crystal  system  functional  remark  stable charge with the Fermi level at the VBM of Al0.25Ga0.75N [e]  stable charge with the Fermi level at the CBM of Al0.25Ga0.75N [e]
Al_Si substitutional defect near the SiO2/Al0.25Ga0.75N interface, polar-face model  Al0.25Ga0.75N(000-1)/a-SiO2, N face, interface 2, 5.7 Å into a-SiO2, site coordinated by 4 O  TASK  one site in one model; shallow levels aren't counted  0.00  -1
interfacial N dangling bond backed by two Si and one Ga, with H added, in Si3N4 on the polar faces of Al0.25Ga0.75N  1.4 Å into a-Si3N4 from interface 1, where Si3N4 meets the metal-polar (0001) face of Al0.25Ga0.75N  TASK  one site in one model; shallow levels aren't counted; a lower structure may be missing; the defect moves or rebonds away from this site; the carrier is trapped on other atoms nearby  1  0.00